compound  system  theory  remark  result
gas-phase dissociation Cu(acac)2⁻ → Cu(acac)⁻ + acac  acac: acetylacetonato  ωB97M-V//ωB97X-D3(BJ)  not checked against measurements  fragmentation energy at 0 K 4.01 eV
dicobalt hexacarbonyl tert-butylacetylene adsorbed on bare bixbyite Y2O3(111)  coverage 0.52 per nm², intact  r²SCAN+rVV10  -  deformation energy of the surface 1.53 eV; molecular deformation energy on adsorption 2.07 eV; ΔE$_{int}$ of the deformed adsorbate and slab -6.51 eV; nonlocal vdW term of the adsorption energy -0.97 eV
Si-O hydrolysis step in acidic wet etching of low-k OSG (modeled by the Si(CH$_3$)(OH)$_2$-OSi(OH)$_3$ cluster) with aqueous H$_3$O⁺  microsolvated by 3 extra waters, 1 mol/L etchant, associative route  PBE0-D3(BJ)/SMD//B3LYP-D4  this method missed its lab check; probably too high, as the hydronium must stay beside the bond  free energy of the pre-reaction complex with respect to the isolated reactants at 25 °C 18.0 kJ mol⁻¹; Gibbs energy of activation for TS1 measured from the separated reactants (Si-O formation and H transfer, 25 °C) 90.4 kJ mol⁻¹; Gibbs free energy change for forming the intermediate adduct from the separated reactants at 25 °C 91.2 kJ mol⁻¹; Gibbs free energy ΔG at 25 °C of the second transition state, in which the Si–O bond breaks and H is transferred, referenced to infinitely separated reactants 100.1 kJ mol⁻¹; ΔG$_{PC}$ relative to isolated reactants (T = 25 °C) 40.8 kJ mol⁻¹
gas-phase dissociative ionization e⁻ + InMe2(acac) → InMe(acac)⁺ + CH3 + 2 e⁻  acac: acetylacetonato  r²SCAN-D4//ωB97X-D3(BJ)  not checked against measurements  minimum energy thermochemically required for the reaction at 0 K 8.38 eV
S_N at the 180° domain wall parallel to (10-10) in hexagonal wurtzite AlN  zigzag IDB* wall, defect charge q = +1, A$_{wall}$ = 93 Å² per defect, flat-wall switching path  r²SCAN+rVV10  not checked against measurements  energy barrier for moving the defect-free domain wall over the same wall area 3.109 eV
the aqueous cleavage of the Si-O bond of Si(OSiH3)(OH)2-OSiH3 (a cluster model of SiO2) by HF with acetic acid  3 further explicit waters, etchant at 1 mol/L, its parts already together, associative path  B3LYP-D4/C-PCM  this method missed its lab check  free energy difference at 25 °C between the two points that fix the ωB97M-V barrier (upper minus lower) 57.0 kJ mol⁻¹
clean RuAl(110) surface  surface Ru atom (bonded to H, 6 Al and 4 Ru, and to C of the adsorbate; level with the adsorbate-free surface's top heavy atom; one of 2 alike) beside intact adsorbed CoCp2, 1.00 nm⁻² coverage  PBEsol ΔSCF on r²SCAN+rVV10 geometries  its lab check passed, but had no case like this; partly dissociated, with a bond stretched by over 18%; its calibration, in a metal, may not carry over; at best metastable, as a reacted form is lower  Ru 3d5/2 BE (vs. E$_F$, one-point calibration to experiment) 278.96 eV
gaseous ZrS  name: zirconium monosulfide  r²SCAN-D4//ωB97X-D3(BJ)  not checked against measurements  vertical electron detachment energy of the anion 1.21 eV